{"compound": "Mo/o-Hf₀.₅Zr₀.₅O₂/Mo stack in short circuit ((001)-oriented Pca2_1 film, (110)-oriented metal)", "system": "8 cation layers thick, ordered alloy, bcc Mo strained to match the film, abrupt single-domain model, polarization referenced to cubic fluorite, 1/2 O added per outermost cation at the top interface", "method": "LDA on r²SCAN+rVV10 geometries", "remark": "not checked against measurements; such voltages were far off in lab checks, mostly with the wrong sign", "built-in bias from the top-minus-bottom electron barrier difference at zero electric displacement [V]": -0.03}
{"compound": "W/o-Hf₀.₅Zr₀.₅O₂/W stack in short circuit ((001)-oriented Pca2_1 film, (110)-oriented metal)", "system": "8 cation planes thick, ordered alloy, bcc W strained to fit the film, abrupt single-domain model, polarization counted from cubic fluorite, with 1/2 O removed and 1/2 F added for each outermost cation at its top interface", "method": "LDA on r²SCAN+rVV10 geometries", "remark": "not checked against measurements; such voltages were far off in lab checks, mostly with the wrong sign", "built-in bias from the top-minus-bottom electron barrier difference at zero electric displacement [V]": -0.19}
{"compound": "a shorted capacitor of polar (Pca21) Hf0.5Zr0.5O2 (111) between Ru(0001) electrodes", "system": "6 cation planes thick, ordered alloy, hcp Ru strained to fit the film, abrupt single-domain model, polarization counted from cubic fluorite, with Nb in place of all the outermost cations and 1/2 O added for each outermost cation at its top interface", "method": "TASK on r²SCAN+rVV10 geometries", "remark": "not checked against measurements; such voltages were far off in lab checks, mostly with the wrong sign", "built-in bias from the top-minus-bottom electron barrier difference at zero electric displacement [V]": -0.43}
{"compound": "Pt(001)/P4mm-PbTiO₃(001)/Pt(001) junction in short circuit", "system": "17 cation planes thick, ending in TiO2, fcc Pt strained to fit the film, abrupt single-domain model, with Sn in place of all the outermost cations at its top interface", "method": "RPBE on r²SCAN+rVV10 geometries", "remark": "not checked against measurements; carriers spilled into the film in r2SCAN+rVV10, so barriers and fields reflect a pinned band edge, not the interface; such voltages were far off in lab checks, mostly with the wrong sign", "built-in bias from the top-minus-bottom electron barrier difference at zero electric displacement [V]": 0.67}